According to PBE+U, Sr$_3$MnGe$_2$O$_9$ [#15] has a lattice parameter along the a axis of 12.94 angstrom, a b of 7.363 angstrom, a unit-cell parameter c of 11.25 angstrom and an angle between the a and c axes of the conventional cell of 112.0 degrees.
According to GGA-PBEsol, In$_2$GaAlO$_6$ [#146] (-1.5% [11$\bar{2}$0] uniaxial strain) has a lattice parameter along the a axis of 5.214 angstrom, a unit-cell parameter c of 13.64 angstrom, a calculated density of 6.621 g/cm³, a mean nearest-neighbour (NN) spacing of 1.950 angstrom, a shortest bond length from O to its first coordination sphere of 1.879 angstrom and a longest O–X distance (X = first-shell neighbor) of 2.284 angstrom.
According to GGA-PBEsol, Fe$_3$Co$_5$ [#6] has a lattice parameter along the a axis of 4.013 angstrom, a b of 2.718 angstrom, a unit-cell parameter c of 7.907 angstrom, a calculated density of 8.916 g/cm³, a mean nearest-neighbour (NN) spacing of 2.396 angstrom and an angle between the a and c axes of the conventional cell of 93.56 degrees.
According to GGA-PBEsol, InGa$_3$As$_4$ [#1] (Cm-type order, 42% pairs of dissimilar atoms) has a lattice parameter along the a axis of 4.075 angstrom, a b of 7.074 angstrom, a unit-cell parameter c of 7.862 angstrom, a calculated density of 5.339 g/cm³ and a mean nearest-neighbour (NN) spacing of 2.482 angstrom.
According to GGA-PBE, CrMoC2 [R-3m] (+2% biaxial strain in the (0001) plane) has a lattice parameter along the a axis of 3.093 angstrom, a unit-cell parameter c of 14.21 angstrom, a calculated density of 7.275 g/cm³, a mean nearest-neighbour (NN) spacing of 2.124 angstrom, a shortest bond length from Mo to its first coordination sphere of 2.182 angstrom and a longest Mo–X distance (X = first-shell neighbor) of 2.182 angstrom.
According to GGA-PBEsol, ZnCdSeTe [Pmm2] (+2% uniaxial strain along [010]) has a lattice parameter along the a axis of 4.269 angstrom, a b of 4.371 angstrom, a unit-cell parameter c of 18.02 angstrom, a calculated density of 5.695 g/cm³, a mean nearest-neighbour (NN) spacing of 2.590 angstrom and a shortest bond length from Se to its first coordination sphere of 2.496 angstrom.
At the PBE+U level, Li$_3$Mn$_4$CoO$_8$ [#12] shows a lattice parameter along the a axis of 10.30 angstrom, a b of 6.115 angstrom, a unit-cell parameter c of 6.141 angstrom and an angle between the a and c axes of the conventional cell of 126.5 degrees.
According to r²SCAN, Ag$_3$CuAl$_8$ [#21] ((001) biaxial strain, ε = +1.6%) has a lattice parameter along the a axis of 5.215 angstrom, a b of 8.808 angstrom, a unit-cell parameter c of 8.815 angstrom, a calculated density of 4.946 g/cm³, a mean nearest-neighbour (NN) spacing of 2.624 angstrom and a shortest bond length from Ag to its first coordination sphere of 2.608 angstrom.
At the r²SCAN level, MgZnO$_2$ [#12] (at p = 5 GPa) shows a lattice parameter along the a axis of 9.856 angstrom, a b of 2.972 angstrom, a unit-cell parameter c of 5.137 angstrom, a calculated density of 5.455 g/cm³, a mean nearest-neighbour (NN) spacing of 2.090 angstrom and a shortest bond length from Zn to its first coordination sphere of 2.107 angstrom.
At the GGA-PBEsol level, In$_2$Al$_2$AsSb$_3$ [#25] ((100) biaxial strain, ε = +1.6%) shows a lattice parameter along the a axis of 4.359 angstrom, a b of 4.496 angstrom, a unit-cell parameter c of 12.56 angstrom, a calculated density of 4.881 g/cm³, a mean nearest-neighbour (NN) spacing of 2.667 angstrom and a shortest bond length from In to its first coordination sphere of 2.699 angstrom.
At the r²SCAN level, Ta$_2$Nb$_4$CN$_2$ [#5] (+1% [001] uniaxial strain) shows a lattice parameter along the a axis of 5.322 angstrom, a b of 9.220 angstrom, a unit-cell parameter c of 4.997 angstrom, a calculated density of 10.48 g/cm³, a mean nearest-neighbour (NN) spacing of 2.167 angstrom and a shortest bond length from Nb to its first coordination sphere of 2.172 angstrom.
Experimentally, PtCu (R-3m) has a = 2.7, c = 12.9 Å (L1_1 (rhombohedral, ordered)). Experimentally, PtCu (hongshiite, R-3m) has a density of 15.63 g/cm³. According to GGA-PBE, L11 PtCu [R-3m] has a lattice parameter along the a axis of 2.741 angstrom, a unit-cell parameter c of 12.96 angstrom, a calculated density of 15.29 g/cm³, a mean nearest-neighbour (NN) spacing of 2.677 angstrom, a shortest bond length from Cu to its first coordination sphere of 2.677 angstrom and a longest Cu–X distance (X = first-shell neighbor) of 2.741 angstrom.